Computed values

When Hf0.5Zr0.5O2:Be (Pca2₁, 3.12% cation-site substitution, 1.56% of O sites vacant for charge balance) ((111) film, +2% biaxial strain, Zr16Hf15BeO63 SQS cell, single domain, axis 1 = long axis, axis 3 ∥ P (fluorite reference)) is calculated with r2SCAN+rVV10, the clamped-ion contribution to the piezoelectric constant e33 is 0.56 C/m2, the piezoelectric tensor component e33, internal-displacement contribution is -1.65 C/m2 and the clamped-ion elastic stiffness C33 is 419 GPa.

We ran r2SCAN+rVV10 on polar orthorhombic (Pca21) Hf0.5Zr0.5O2 with Mg on 3.12% of the cation sites and compensating vacancies on 1.56% of the O sites ((111) film at -2% biaxial strain, one quasi-random Zr16Hf15MgO63 cell, single domain, axis 1 the long one and 3 along the polarization as counted from fluorite) and found that its clamped-ion contribution to the piezoelectric constant e33 is 0.60 C/m2, its piezoelectric tensor component e33, internal-displacement contribution is -2.40 C/m2 and its clamped-ion elastic stiffness C33 is 454 GPa.

When Ti-alloyed polar Pca2₁ HfO2 with Ti on 6.25% of cation sites ((111) film, +3% biaxial strain, Hf30Ti2O64 SQS cell, single domain, axis 1 = long axis, axis 3 ∥ P (fluorite reference)) is calculated with r2SCAN+rVV10 (remark: linear only in small strains), the clamped-ion contribution to the piezoelectric constant e33 is 0.56 C/m2, the piezoelectric tensor component e33, internal-displacement contribution is -3.79 C/m2 and the clamped-ion elastic stiffness C33 is 438 GPa.

We ran r2SCAN+rVV10 on Si-alloyed polar Pca2₁ Hf0.5Zr0.5O2 with Si on 6.25% of cation sites ((111) film, -2% biaxial strain, Hf15Zr15Si2O64 SQS cell, single domain, axis 1 = long axis, axis 3 ∥ P (fluorite reference)) and found that its clamped-ion contribution to the piezoelectric constant e33 is 0.54 C/m2, its piezoelectric tensor component e33, internal-displacement contribution is -2.95 C/m2 and its clamped-ion elastic stiffness C33 is 476 GPa.

We ran r2SCAN+rVV10 on polar orthorhombic (Pca21) Hf0.5Zr0.5O2 with Ga on 9.38% of the cation sites and V on 9.38% of the cation sites (mechanically free, single Hf13Zr13Ga3V3O64 SQS, monodomain, long axis as 1, polarization as 3, sign of P taken from the fluorite reference) and found that its clamped-ion contribution to the piezoelectric constant e33 is 0.51 C/m2, its piezoelectric tensor component e33, internal-displacement contribution is -1.94 C/m2 and its clamped-ion elastic stiffness C33 is 443 GPa.

When wurtzite GaN with Gd on 33.3% of the cation sites ((0001) film at +1% biaxial strain, one quasi-random Ga32Gd16N48 cell, single domain) is calculated with r2SCAN+rVV10, the clamped-ion contribution to the piezoelectric constant e33 is -0.82 C/m2, the piezoelectric tensor component e33, internal-displacement contribution is 2.59 C/m2 and the clamped-ion elastic stiffness C33 is 328 GPa.

We ran r2SCAN+rVV10 on wurtzite GaN doped with 16.7% Lu on the cation sites (single-domain (0001) epitaxial film, -2% biaxial strain, alloy modeled by one Ga40Lu8N48 SQS) and found that its clamped-ion contribution to the piezoelectric constant e33 is -0.95 C/m2, its piezoelectric tensor component e33, internal-displacement contribution is 1.75 C/m2 and its clamped-ion elastic stiffness C33 is 428 GPa.

When Hf0.5Zr0.5O2:Mn (Pca2₁, 6.25% cation-site substitution, 3.12% of O sites vacant for charge balance) (mechanically free, single Hf15Zr15Mn2O62 SQS, monodomain, long axis as 1, polarization as 3, sign of P taken from the fluorite reference) is calculated with r2SCAN+rVV10, the clamped-ion contribution to the piezoelectric constant e33 is 0.57 C/m2, the piezoelectric tensor component e33, internal-displacement contribution is -1.76 C/m2 and the clamped-ion elastic stiffness C33 is 421 GPa.

When Ca-Ti co-doped wurtzite AlN with 8.33% Ca and 8.33% Ti on the cation sites (single-domain (0001) epitaxial film, +1% biaxial strain, alloy modeled by one Al40Ca4Ti4N48 SQS) is calculated with r2SCAN+rVV10, the clamped-ion contribution to the piezoelectric constant e33 is -0.44 C/m2, the piezoelectric tensor component e33, internal-displacement contribution is 2.36 C/m2 and the clamped-ion elastic stiffness C33 is 405 GPa.

When wurtzite AlN doped with 33.3% Sc on the cation sites (zero stress, one Al32Sc16N48 special quasirandom structure (SQS), single-domain) is calculated with r2SCAN+rVV10, the clamped-ion contribution to the piezoelectric constant e33 is -0.51 C/m2, the piezoelectric tensor component e33, internal-displacement contribution is 3.03 C/m2 and the clamped-ion elastic stiffness C33 is 363 GPa.

When wurtzite ZnO doped with 8.33% Be on the cation sites (single-domain (0001) epitaxial film, -1% biaxial strain, alloy modeled by one Zn44Be4O48 SQS) is calculated with r2SCAN+rVV10, the clamped-ion contribution to the piezoelectric constant e33 is -0.70 C/m2, the piezoelectric tensor component e33, internal-displacement contribution is 1.86 C/m2 and the clamped-ion elastic stiffness C33 is 343 GPa.

When Zn-Ti co-doped wurtzite GaN with 16.7% Zn and 16.7% Ti on the cation sites (zero stress, one Ga32Zn8Ti8N48 special quasirandom structure (SQS), single-domain) is calculated with r2SCAN+rVV10, the clamped-ion contribution to the piezoelectric constant e33 is -1.03 C/m2, the piezoelectric tensor component e33, internal-displacement contribution is 2.00 C/m2 and the clamped-ion elastic stiffness C33 is 417 GPa.

When wurtzite AlN with Mg on 16.7% of the cation sites and Zr on 16.7% of the cation sites ((0001) film at -3% biaxial strain, one quasi-random Al32Mg8Zr8N48 cell, single domain) is calculated with r2SCAN+rVV10, the clamped-ion contribution to the piezoelectric constant e33 is -0.66 C/m2, the piezoelectric tensor component e33, internal-displacement contribution is 2.23 C/m2 and the clamped-ion elastic stiffness C33 is 439 GPa.

We ran r2SCAN+rVV10 on Gd–Ge co-doped polar o-phase ZrO2 (Pca2_1) with Gd on 6.25% and Ge on 3.12% of cation sites, compensated by vacancies on 1.56% of O sites (mechanically free, single Zr29Gd2GeO63 SQS, monodomain, long axis as 1, polarization as 3, sign of P taken from the fluorite reference) (remark: functionals disagree widely) and found that its clamped-ion contribution to the piezoelectric constant e33 is 0.59 C/m2 and its piezoelectric tensor component e33, internal-displacement contribution is -1.78 C/m2.

We ran r2SCAN+rVV10 on Sr-Ti co-doped wurtzite AlN with 4.17% Sr and 4.17% Ti on the cation sites (zero stress, one Al44Sr2Ti2N48 special quasirandom structure (SQS), single-domain) and found that its clamped-ion contribution to the piezoelectric constant e33 is -0.48 C/m2, its piezoelectric tensor component e33, internal-displacement contribution is 2.11 C/m2 and its clamped-ion elastic stiffness C33 is 441 GPa.

We ran r2SCAN+rVV10 on layered Y-doped Pca2₁ ZrO2, Y on 6.25% of cation sites filling adjacent cation planes ⊥ b in turn, with compensating vacancies on 1.56% of O sites (zero external stress, Zr30Y2O63 periodic cell, one domain, index 1 for the long axis and 3 for the polar axis, pointing along P relative to fluorite) and found that its clamped-ion contribution to the piezoelectric constant e33 is 0.60 C/m2, its piezoelectric tensor component e33, internal-displacement contribution is -2.33 C/m2 and its clamped-ion elastic stiffness C33 is 415 GPa.

We ran r2SCAN+rVV10 on wurtzite GaN doped with 8.33% La on the cation sites (single-domain (0001) epitaxial film, +2% biaxial strain, alloy modeled by one Ga44La4N48 SQS) and found that its clamped-ion contribution to the piezoelectric constant e33 is -0.84 C/m2, its piezoelectric tensor component e33, internal-displacement contribution is 2.00 C/m2 and its clamped-ion elastic stiffness C33 is 389 GPa.

When the polar o-phase of Hf0.5Zr0.5O2 (Pca2₁) ((001) film, -3% biaxial strain, Hf16Zr16O64 SQS cell, single domain, axis 1 = long axis, axis 3 ∥ P (fluorite reference)) is calculated with r2SCAN+rVV10 (remark: functionals disagree widely), the clamped-ion contribution to the piezoelectric constant e33 is 0.70 C/m2 and the piezoelectric tensor component e33, internal-displacement contribution is -1.25 C/m2.

We ran r2SCAN+rVV10 on AlN (wurtzite, P6_3mc) ((0001)-oriented film, ε = 0% (biaxial), monodomain) and found that its clamped-ion contribution to the piezoelectric constant e33 is -0.43 C/m2, its piezoelectric tensor component e33, internal-displacement contribution is 1.94 C/m2 and its clamped-ion elastic stiffness C33 is 474 GPa.

We ran r2SCAN+rVV10 on the polar o-phase of HfO2 (Pca2₁) (single-domain (111) epitaxial film at +3% in-plane biaxial strain, 1 ∥ long axis, 3 ∥ polarization defined relative to the fluorite phase) and found that its clamped-ion contribution to the piezoelectric constant e33 is 0.59 C/m2, its piezoelectric tensor component e33, internal-displacement contribution is -2.39 C/m2 and its clamped-ion elastic stiffness C33 is 432 GPa.

We ran r2SCAN+rVV10 on HfO2:In (Pca2₁, 6.25% cation-site substitution, 1.56% of O sites vacant for charge balance) ((001) film, -2% biaxial strain, Hf30In2O63 SQS cell, single domain, axis 1 = long axis, axis 3 ∥ P (fluorite reference)) and found that its clamped-ion contribution to the piezoelectric constant e33 is 0.62 C/m2, its piezoelectric tensor component e33, internal-displacement contribution is -1.28 C/m2 and its clamped-ion elastic stiffness C33 is 471 GPa.

We ran r2SCAN+rVV10 on Si-alloyed polar Pca2₁ HfO2 with Si on 6.25% of cation sites ((001) film, -2% biaxial strain, Hf30Si2O64 SQS cell, single domain, axis 1 = long axis, axis 3 ∥ P (fluorite reference)) and found that its clamped-ion contribution to the piezoelectric constant e33 is 0.58 C/m2, its piezoelectric tensor component e33, internal-displacement contribution is -1.55 C/m2 and its clamped-ion elastic stiffness C33 is 476 GPa.

When wurtzite Al0.83Sc0.17N with Y on 4.17% of the cation sites (stress-free, one quasi-random Al38Sc8Y2N48 cell, single domain) is calculated with r2SCAN+rVV10, the clamped-ion contribution to the piezoelectric constant e33 is -0.50 C/m2, the piezoelectric tensor component e33, internal-displacement contribution is 2.46 C/m2 and the clamped-ion elastic stiffness C33 is 400 GPa.

When ZrO2:Sc (Pca2₁, 6.25% cation-site substitution, 1.56% of O sites vacant for charge balance) ((001) film, +2% biaxial strain, Zr30Sc2O63 SQS cell, single domain, axis 1 = long axis, axis 3 ∥ P (fluorite reference)) is calculated with r2SCAN+rVV10, the clamped-ion contribution to the piezoelectric constant e33 is 0.57 C/m2, the piezoelectric tensor component e33, internal-displacement contribution is -2.62 C/m2 and the clamped-ion elastic stiffness C33 is 402 GPa.